Calculated properties

With TM, we obtain for the hafnium selenide Hf₅Se₄ in I4/m an E_form of -1.0 eV/atom.